Calculated properties

With DFT (PBEsol), we obtain for the band of the O-H stretch of OH bonded to Si (2 modes per cell) at the reacting site after the step Hf-O-H* + HfCl4 → Hf-O-HfCl3* + HCl (earlier: HfCl4 binds at O-H and loses Cl as HCl, then H2O replaces the grafted group's Cl with OH, releasing HCl (three times)) on OH-terminated α-cristobalite SiO2(101) with 4.9 single Si-OH groups per nm² (1.6 nm² cell) (remark: such values missed their lab check in r2SCAN+rVV10; the product may have lower forms) a harmonic wavenumber (intensity-weighted mean) of 3636 cm-1.